First-principles data

compound & case & theory & remark & oxygen-17 quadrupolar coupling C_Q [MHz] \\
\hline
low-density amorphous structure of InGaZnO4 at 4.75 grams per cubic centimetre & O atom (bonded to 2 In and 2 Zn; 3.47 Å from the defect) at an O vacancy (charge +2; the missing O was bonded to 1 In, 1 Ga and 1 Zn; nearest metals Ga at 2.1 Å, In at 2.5 Å, Zn at 2.5 Å, In at 3.3 Å and Ga at 3.4 Å) & LAK on r²SCAN geometries & such values missed their lab check; a learned potential made the glass & 2.14 \\